Computed values

Task: estimate the r²SCAN+D3(BJ) result for CaHfO3 [R-3].
Answer: V/N 13.4 Å³ per atom